DFT results

CoInO5Te (space group P21/c, #14); r²SCAN+U+rVV10; ΔH_f: -1.46 eV atom⁻¹
GaGeN5Si2 (space group Cm, #8); r²SCAN; ΔH_f: -0.64 eV atom⁻¹